Compound & Symmetry & Case & Functional & Remark & Surface formation energy [J/m2] \\
\hline
Nb$_2$NiSi$_2$ (31$\bar{1}$) & C2/m, No. 12 & treated as non-magnetic & r2SCAN & - & 2.25 \\
inverse spinel Mg$_2$TiO$_4$ (110) & Imma, No. 74 & - & r2SCAN & - & 1.15 \\
CuPdTe$_4$ (100) & P2/m, No. 10 & - & r²SCAN+rVV10 & - & 0.42 \\
SrLa$_4$Si$_3$O$_{13}$ (01$\bar{1}$2) & P$\bar{3}$, No. 147 & - & r2SCAN & - & 1.08 \\
Sc$_2$HfSe$_4$ (010) & Cmmm, No. 65 & - & r2SCAN & - & 0.45 \\
Ca$_3$Pd$_2$Al$_9$ (123) & Immm, No. 71 & - & r²SCAN+rVV10 & - & 1.25 \\
AgAl8 & I4/mmm & (211) surface & r2SCAN & - & 0.99 \\
ordered In$_{0.875}$Ga$_{0.125}$P (100) & F$\bar{4}$3m, No. 216 & - & r²SCAN+rVV10 & - & 1.11 \\
Ba$_2$Rh$_2$In (110) & C2/c, No. 15 & - & r²SCAN+rVV10 & - & 0.81 \\
ordered Sn$_{0.25}$Ge$_{0.75}$ (101) & P$\bar{4}$m2, No. 115 & - & r²SCAN+rVV10 & - & 1.06 \\
Ti$_3$IrN (031) & Imma, No. 74 & - & r2SCAN & - & 2.47 \\
ScZr$_4$N (100) & C2/c, No. 15 & - & r2SCAN & - & 1.62 \\
HoRhO$_3$ perovskite (102) & - & - & r2SCAN & - & 2.06 \\
β-Tl$_3$VO$_4$ (011) & Imm2, No. 44 & terminated at a different atomic plane & r2SCAN & perhaps lowered by a distortion & 0.35 \\
TiVAl2 & P4/mmm & (101) surface & r2SCAN & - & 1.97 \\
VRh (110) & Cmmm, No. 65 & - & r2SCAN & - & 2.43 \\